Crystal & Symmetry & Case & Functional & Remark & Result \\
\hline
Ca2Bi2O2Se3 & C2/m, No. 12 & electrons in the conduction band & r²SCAN + SOC & The undoped crystal's own electrons and holes change the coefficient by 10 μV/K or more up to 10¹⁹ per cm³ at 900 K, and the second set's often at heavier doping and lower temperature too. Those values hang on the gap, and on giving electrons and holes the same relaxation time. r2SCAN usually makes a gap too narrow. HSE06 gives these bands a gap of 0.97 eV & Seebeck coefficient at 900 K (doping 1e+18 per cm³) -198 μV/K; Seebeck coefficient at 900 K (doping 1e+19 per cm³) -505 μV/K; Seebeck coefficient at 900 K (doping 1e+20 per cm³) -325 μV/K; Seebeck coefficient at 900 K (doping 1e+21 per cm³) -141 μV/K \\
C5H5N2NaO4 & P-1, No. 2 & free holes & r²SCAN + SOC & - & Seebeck coefficient at 900 K (doping 1e+18 per cm³) 750 μV/K; Seebeck coefficient at 900 K (doping 1e+19 per cm³) 552 μV/K; Seebeck coefficient at 900 K (doping 1e+20 per cm³) 354 μV/K; Seebeck coefficient at 900 K (doping 1e+21 per cm³) 159 μV/K \\
BaMgAsF & P4/nmm, No. 129 & electrons in the conduction band & r²SCAN + SOC & - & Seebeck coefficient at 900 K (doping 1e+18 per cm³) -556 μV/K; Seebeck coefficient at 900 K (doping 1e+19 per cm³) -360 μV/K; Seebeck coefficient at 900 K (doping 1e+20 per cm³) -179 μV/K \\
Cu2ScGaO4 & P-3m1, No. 164 & free holes & HSE06 + SOC & - & Seebeck coefficient at 900 K (doping 1e+18 per cm³) 874 μV/K; Seebeck coefficient at 900 K (doping 1e+19 per cm³) 676 μV/K; Seebeck coefficient at 900 K (doping 1e+20 per cm³) 477 μV/K; Seebeck coefficient at 900 K (doping 1e+21 per cm³) 277 μV/K \\
tungsten(VI) oxide (WO3) & P-42_1m, No. 113 & electrons in the conduction band & r²SCAN + SOC & - & Seebeck coefficient at 900 K (doping 1e+18 per cm³) -631 μV/K; Seebeck coefficient at 900 K (doping 1e+19 per cm³) -433 μV/K; Seebeck coefficient at 900 K (doping 1e+20 per cm³) -237 μV/K; Seebeck coefficient at 900 K (doping 1e+21 per cm³) -68 μV/K \\
LiBaB3S6 & Cc & electrons & HSE06 + SOC & - & Seebeck coefficient at 900 K (doping 1e+18 per cm³) -742 μV/K; Seebeck coefficient at 900 K (doping 1e+19 per cm³) -543 μV/K; Seebeck coefficient at 900 K (doping 1e+20 per cm³) -345 μV/K; Seebeck coefficient at 900 K (doping 1e+21 per cm³) -143 μV/K \\
BiAlO3 & Pmc2_1, No. 26 & electrons in the conduction band & HSE06 + SOC & - & Seebeck coefficient at 900 K (doping 1e+18 per cm³) -581 μV/K; Seebeck coefficient at 900 K (doping 1e+19 per cm³) -384 μV/K; Seebeck coefficient at 900 K (doping 1e+20 per cm³) -195 μV/K; Seebeck coefficient at 900 K (doping 1e+21 per cm³) -63 μV/K \\
Ca2AlF7 & Pnma, No. 62 & electrons in the conduction band & r²SCAN + SOC & - & Seebeck coefficient at 900 K (doping 1e+18 per cm³) -574 μV/K; Seebeck coefficient at 900 K (doping 1e+19 per cm³) -376 μV/K; Seebeck coefficient at 900 K (doping 1e+20 per cm³) -189 μV/K \\
SrMgBiF & P4/nmm, No. 129 & electrons in the conduction band & HSE06 + SOC & - & Seebeck coefficient at 900 K (doping 1e+18 per cm³) -439 μV/K; Seebeck coefficient at 900 K (doping 1e+19 per cm³) -354 μV/K; Seebeck coefficient at 900 K (doping 1e+20 per cm³) -195 μV/K; Seebeck coefficient at 900 K (doping 1e+21 per cm³) -92 μV/K \\
LiInSiO4 & Pnma, No. 62 & free holes & r²SCAN + SOC & - & Seebeck coefficient at 900 K (doping 1e+18 per cm³) 845 μV/K; Seebeck coefficient at 900 K (doping 1e+19 per cm³) 646 μV/K; Seebeck coefficient at 900 K (doping 1e+20 per cm³) 448 μV/K; Seebeck coefficient at 900 K (doping 1e+21 per cm³) 250 μV/K \\
Cs4PbCl6 & R-3c, No. 167 & electrons in the conduction band & r²SCAN + SOC & The electrons are so heavy that they may hop rather than move in bands, which the calculation assumes & Seebeck coefficient at 900 K (doping 1e+18 per cm³) -727 μV/K; Seebeck coefficient at 900 K (doping 1e+19 per cm³) -528 μV/K; Seebeck coefficient at 900 K (doping 1e+20 per cm³) -329 μV/K; Seebeck coefficient at 900 K (doping 1e+21 per cm³) -115 μV/K \\
Al5O3N3 & Pmm2 & holes & r²SCAN + SOC & - & Seebeck coefficient at 900 K (doping 1e+18 per cm³) 774 μV/K; Seebeck coefficient at 900 K (doping 1e+19 per cm³) 576 μV/K; Seebeck coefficient at 900 K (doping 1e+20 per cm³) 376 μV/K; Seebeck coefficient at 900 K (doping 1e+21 per cm³) 170 μV/K \\
BaCaAs2O7 & P-1, No. 2 & free holes & HSE06 + SOC & The holes are so heavy that they may hop rather than move in bands, which the calculation assumes & Seebeck coefficient at 900 K (doping 1e+18 per cm³) 835 μV/K; Seebeck coefficient at 900 K (doping 1e+19 per cm³) 637 μV/K; Seebeck coefficient at 900 K (doping 1e+20 per cm³) 438 μV/K; Seebeck coefficient at 900 K (doping 1e+21 per cm³) 240 μV/K \\
CaZnAs & C2/m, No. 12 & electrons in the conduction band & HSE06 + SOC & - & Seebeck coefficient at 900 K (doping 1e+18 per cm³) -324 μV/K; Seebeck coefficient at 900 K (doping 1e+19 per cm³) -440 μV/K; Seebeck coefficient at 900 K (doping 1e+20 per cm³) -269 μV/K; Seebeck coefficient at 900 K (doping 1e+21 per cm³) -149 μV/K \\
Cu2ZnSnS4 & Pmn21 & electrons & r²SCAN + SOC & The undoped crystal's own electrons and holes change the coefficient by 10 μV/K or more up to 10¹⁸ per cm³ at 600 K and up to 10¹⁹ at 900 K, and the second set's often at heavier doping and lower temperature too. Those values hang on the gap, and on giving electrons and holes the same relaxation time. r2SCAN usually makes a gap too narrow. HSE06 gives these bands a gap of 1.22 eV & Seebeck coefficient at 900 K (doping 1e+18 per cm³) -186 μV/K; Seebeck coefficient at 900 K (doping 1e+19 per cm³) -203 μV/K; Seebeck coefficient at 900 K (doping 1e+20 per cm³) -113 μV/K \\
GeTeSe & Immm, No. 71 & electrons in the conduction band & r²SCAN + SOC & The undoped crystal's own electrons and holes change the coefficient by 10 μV/K or more up to 10²¹ per cm³ at 300 K, up to 10²¹ at 600 K and up to 10²¹ at 900 K, and the second set's often at heavier doping and lower temperature too. Those values, of which some even have their sign reversed, hang on the overlap, and on giving electrons and holes the same relaxation time. r2SCAN can close a real gap & Seebeck coefficient at 900 K (doping 1e+18 per cm³) 4 μV/K; Seebeck coefficient at 900 K (doping 1e+19 per cm³) 3 μV/K; Seebeck coefficient at 900 K (doping 1e+20 per cm³) 0 μV/K; Seebeck coefficient at 900 K (doping 1e+21 per cm³) -33 μV/K \\
GaAlTe2 & P-6m2 & electrons & r²SCAN + SOC & The undoped crystal's own electrons and holes change the coefficient by 10 μV/K or more up to 10¹⁸ per cm³ at 900 K, and the second set's often at heavier doping and lower temperature too. Those values hang on the gap, and on giving electrons and holes the same relaxation time. r2SCAN usually makes a gap too narrow. HSE06 gives these bands a gap of 1.10 eV & Seebeck coefficient at 900 K (doping 1e+18 per cm³) -362 μV/K; Seebeck coefficient at 900 K (doping 1e+19 per cm³) -422 μV/K; Seebeck coefficient at 900 K (doping 1e+20 per cm³) -232 μV/K; Seebeck coefficient at 900 K (doping 1e+21 per cm³) -92 μV/K \\
CuBe2GaS4 & I-42m, No. 121 & electrons in the conduction band & r²SCAN + SOC & - & Seebeck coefficient at 900 K (doping 1e+18 per cm³) -663 μV/K; Seebeck coefficient at 900 K (doping 1e+19 per cm³) -466 μV/K; Seebeck coefficient at 900 K (doping 1e+20 per cm³) -281 μV/K; Seebeck coefficient at 900 K (doping 1e+21 per cm³) -134 μV/K \\
NaAsS2 & P2_1/c, No. 14 & electrons in the conduction band & HSE06 + SOC & - & Seebeck coefficient at 900 K (doping 1e+18 per cm³) -621 μV/K; Seebeck coefficient at 900 K (doping 1e+19 per cm³) -424 μV/K; Seebeck coefficient at 900 K (doping 1e+20 per cm³) -233 μV/K; Seebeck coefficient at 900 K (doping 1e+21 per cm³) -85 μV/K \\
Y3ScS6 & P21/m & holes & r²SCAN + SOC & - & Seebeck coefficient at 900 K (doping 1e+18 per cm³) 614 μV/K; Seebeck coefficient at 900 K (doping 1e+19 per cm³) 418 μV/K; Seebeck coefficient at 900 K (doping 1e+20 per cm³) 223 μV/K; Seebeck coefficient at 900 K (doping 1e+21 per cm³) 62 μV/K \\
CaPb3 & Pm-3m, No. 221 & free holes & r²SCAN + SOC & The undoped crystal's own electrons and holes change the coefficient by 10 μV/K or more up to 10²⁰ per cm³ at 300 K, up to 10²¹ at 600 K and up to 10²¹ at 900 K, and the second set's often at heavier doping and lower temperature too. Those values, of which some even have their sign reversed, hang on the overlap, and on giving electrons and holes the same relaxation time. r2SCAN can close a real gap. HSE06 gives these bands no gap & Seebeck coefficient at 900 K (doping 1e+18 per cm³) -23 μV/K; Seebeck coefficient at 900 K (doping 1e+19 per cm³) -22 μV/K; Seebeck coefficient at 900 K (doping 1e+20 per cm³) -19 μV/K; Seebeck coefficient at 900 K (doping 1e+21 per cm³) 14 μV/K \\
magnesium sulfide (MgS) & R3m, No. 160 & electrons in the conduction band & r²SCAN + SOC & - & Seebeck coefficient at 900 K (doping 1e+18 per cm³) -483 μV/K; Seebeck coefficient at 900 K (doping 1e+19 per cm³) -289 μV/K; Seebeck coefficient at 900 K (doping 1e+20 per cm³) -135 μV/K \\
Ag2BeSiS4 & I-4 & holes & r²SCAN + SOC & - & Seebeck coefficient at 900 K (doping 1e+18 per cm³) 811 μV/K; Seebeck coefficient at 900 K (doping 1e+19 per cm³) 613 μV/K; Seebeck coefficient at 900 K (doping 1e+20 per cm³) 415 μV/K; Seebeck coefficient at 900 K (doping 1e+21 per cm³) 220 μV/K \\
RbSn2Br5 & I4/mcm, No. 140 & electrons in the conduction band & r²SCAN + SOC & - & Seebeck coefficient at 900 K (doping 1e+18 per cm³) -606 μV/K; Seebeck coefficient at 900 K (doping 1e+19 per cm³) -408 μV/K; Seebeck coefficient at 900 K (doping 1e+20 per cm³) -217 μV/K; Seebeck coefficient at 900 K (doping 1e+21 per cm³) -96 μV/K \\